First-principles data

Formula  Space group  Theory  Remark  Result
monoclinic sodium chromium tin sulfide Na₂Cr₂SnS₆  C2/m  r2SCAN meta-GGA  -  magnitude of CQ(Cr) 1.50 MHz; highest ν_NQR(Cr) 0.755 MHz; Vzz(Sn) -4.51 ×10²¹ V/m²; tin electric field gradient (EFG) asymmetry parameter 0.36
monoclinic strontium nickel ruthenium oxide SrNiRu₂O₈  C2/m  r²SCAN+U shifted to the HSE06 gap  -  n(0) 2.21; ε∞ 4.89; real part of the complex refractive index at 589 nm 2.39; optical birefringence (λ → ∞) 0.116; birefringence at a wavelength of 589 nm 0.164; direct optical absorption onset E_onset at 1 μm⁻¹ 2.36 eV
orthorhombic barium manganese zirconium telluride Ba₂MnZrTe₅  Cmc2₁  r²SCAN+rVV10  -  elastic constant C11 69.1 GPa; elastic constant C12 22.0 GPa; elastic constant C13 27.9 GPa; elastic constant C22 41.4 GPa; elastic constant C23 23.9 GPa; elastic constant C33 47.1 GPa
orthorhombic strontium platinum phosphide Sr₂PtP₃  Fmmm  r2SCAN meta-GGA  -  electronic density of states N(EF) with SO coupling 0.33 per eV per atom
orthorhombic AlSbSe₃  Cmc2₁  r²SCAN+rVV10  -  occupation n_3p per Al atom 1.7; occupation n_5s per Sb atom 1.9; occupied Sb 5s band center relative to the valence band maximum -8.12 eV; occupation n_5p per Sb atom 2.4; occupation n_4p per Se atom 4.5; occupied Se 4p band center relative to the valence band maximum -2.72 eV
orthorhombic nickel rhodium germanide NiRh₃Ge  Cmcm  r2SCAN meta-GGA  -  plasma energy ħω_p 3.05 eV; RMS Fermi velocity 2.90 ×10⁵ m/s; product of resistivity and mean free path 16.5 ×10⁻¹⁶ Ω m²; minimum plasma frequency 1.89 eV; ωp,max 3.58 eV; figure of merit ρλ along the optimal transport axis 11.9 ×10⁻¹⁶ Ω m²
triclinic C₁₆H₂₄Br₂N₄O₂S₂  P1̄  r²SCAN+rVV10  -  Vzz(O) -12.5 ×10²¹ V/m²; oxygen electric field gradient (EFG) asymmetry parameter 0.90; magnitude of CQ(O) 7.77 MHz; highest ν_NQR(O) 2.09 MHz; Vzz(S) 18.6 ×10²¹ V/m²; sulfur electric field gradient (EFG) asymmetry parameter 0.73
CaVAsO6  P-31c  r2SCAN meta-GGA  -  elastic constant C11 279 GPa; elastic constant C12 143 GPa; elastic constant C13 62.4 GPa; elastic constant C33 139 GPa; elastic constant C44 47.9 GPa; elastic constant C15 23.3 GPa
triclinic strontium titanium oxide SrTi₁₁O₂₀  P1̄  r²SCAN+U  -  volume per atom 11.2 Å³ per atom
tetragonal holmium cadmium germanide Ho₂CdGe₂  P4/mbm  r2SCAN meta-GGA  -  density of states at the Fermi level 0.28 per eV per atom
CaB2S4  Cc  r²SCAN shifted to the HSE06 gap  -  n(0) 2.25; ε∞ 5.05; real part of the complex refractive index at 589 nm 2.34; optical birefringence (λ → ∞) 0.086; birefringence at a wavelength of 589 nm 0.095; Abbe no. 19
monoclinic Ra₄SiI₄  C2/m  r²SCAN+rVV10  -  convex hull distance ΔE_hull 20 meV atom⁻¹; cohesive energy 3.41 eV atom⁻¹; volumetric mass density 5.59 g/cc; heat of formation with spin-orbit effects included -1.472 eV atom⁻¹
C8H24Cl2S2Sb2Sn  P21/c  r²SCAN+rVV10  -  calculated Eg^dir 3.51 eV; calculated energy gap including spin-orbit interaction 3.50 eV
orthorhombic Au₃Zn₁₃ intermetallic  Amm2  r2SCAN meta-GGA  -  interband ε2 at 0.5 eV 220; interband ε2 at 0.75 eV 116; interband ε2 at 1 eV 61; interband ε2 at 1.25 eV 39; interband ε2 at 1.5 eV 27; interband ε2 at 2 eV 14
cubic hafnium rhodium germanide Hf₄Rh₇Ge₆  Im3̄m  r2SCAN meta-GGA  metallic, and in good metals electrons carry most of the heat  Pugh's ductility index (B/G) 2.05; P-wave velocity VP 5.28 km/s; transverse elastic wave velocity vt 2.87 km/s; average sound speed v_avg 3.20 km/s; Debye temperature θD 380 K; minimum lattice contribution to the thermal conductivity 0.98 W m⁻¹ K⁻¹
Bi2MnF8  C2/m  r²SCAN+U  -  separation of the two highest valence bands in the VBM spin channel 0.26 eV
Hf2C  R-3m  r2SCAN meta-GGA  -  width of the hyperbolic frequency range 0.00 eV; average interband ε₂ between 800 and 2500 nm 23
orthorhombic NbW intermetallic  Cmmm  r2SCAN meta-GGA  -  density of states at the Fermi level 0.60 per eV per atom
Ba2ScRuO6  Fm-3m  r2SCAN meta-GGA  -  elastic constant C11 298 GPa; elastic constant C12 92.5 GPa; elastic constant C44 97.0 GPa
monoclinic In₆ICl₅  C2/m  r²SCAN+rVV10  -  mean net atomic charge of In from Bader analysis 0.74 e; mean net atomic charge of I from Bader analysis -0.60 e; mean net atomic charge of Cl from Bader analysis -0.76 e
tetragonal ScHfGa₆ intermetallic  P4/mmm  r2SCAN meta-GGA  metallic, and in good metals electrons carry most of the heat  κe (Wiedemann–Franz, 300 K) 57 W m⁻¹ K⁻¹; Pugh's ductility index (B/G) 2.71; P-wave velocity VP 4.22 km/s; transverse elastic wave velocity vt 2.10 km/s; average sound speed v_avg 2.36 km/s; Debye temperature θD 274 K; minimum lattice contribution to the thermal conductivity 0.71 W m⁻¹ K⁻¹
monoclinic lithium chromium vanadium oxide Li₂CrV₃O₈  C2/c  r²SCAN+U  -  formation enthalpy -2.46 eV atom⁻¹
orthorhombic Fe₅Co₃ intermetallic  Cmmm  r2SCAN meta-GGA  -  calculated E_gap 0.00 eV
tetragonal nickel gallium antimonide Ni₁₂GaSb₃  P4/mmm  r2SCAN meta-GGA  -  reflectance at 450 nm 50 %; reflectance at 550 nm 61 %; reflectance at 633 nm 67 %; reflectance at 650 nm 68 %